First-principles data

WC predicts that the lutetium aluminum silicide LuAlSi₂ [P3̄m1, trigonal] (remark: doubtful: it includes the strain energy of another functional's geometry) has an E_f of -0.4 eV/atom. PBEsol+D3(BJ) predicts that Pb₂Cd₄Se₃Te₃ [Cm, monoclinic] (remark: doubtful: it includes the strain energy of another functional's geometry) has an E_f of -0.2 eV/atom. WC predicts that the rubidium lead chloride RbPbCl₃ [R3̄c, rhombohedral] has an E_f of -1.6 eV/atom. PBEsol gives Ca3PbSe4 [Imma] an E_f of -1.6 eV/atom. As measured, WSi2 (I4/mmm) has a formation enthalpy of -91.8 kJ/mol. r2SCAN gives the tungsten silicide WSi₂ [Pnma, orthorhombic] an E_f of -0.3 eV/atom. r2SCAN predicts that Fe3B [I-42m] (remark: doubtful: it includes the strain energy of another functional's geometry) has an E_f of -0.1 eV/atom. MACE-MPA-0+D3(BJ) (machine-learned potential) predicts that Zn₂Pb₂GeO₈ [C2/m, monoclinic] has an E_f of -1.3 eV/atom. PET-OMat-S (machine-learned potential) predicts that the Ta-Pt compound TaPt₅ [P6̄2m, hexagonal] has an E_f of -0.5 eV/atom. PBEsol predicts that the Zr-Ti-Cu compound ZrTiCu [Cmmm, orthorhombic] has an E_f of -0.1 eV/atom. r2SCAN gives the vanadium molybdenum silicide VMo₅Si₂ [P4̄m2, tetragonal] an E_f of -0.4 eV/atom. PET-OMat-S (machine-learned potential) predicts that MnRuBr6 [C2/m] (remark: doubtful: it includes the strain energy of another functional's geometry) has an E_f of -0.6 eV/atom. MS1 predicts that CaCo₃SiGe₃O₁₂ [R3̄, rhombohedral] (remark: doubtful: it includes the strain energy of another functional's geometry) has an E_f of -1.8 eV/atom. HSE06 gives SbBPAs [R3m, rhombohedral] (remark: doubtful: it includes the strain energy of another functional's geometry) an E_f of 0.0 eV/atom. PBEsol predicts that the U-Fe-Sn compound U₂Fe₃Sn [P6₃/mmc, hexagonal] (remark: doubtful) has an E_f of 0.0 eV/atom. OFR2 predicts that the Mn-Ag-Sn compound MnAg₂Sn [Fm3̄m, cubic] has an E_f of 0.2 eV/atom. HSE06 gives Zr2IrCo [R-3m] an E_f of -0.8 eV/atom.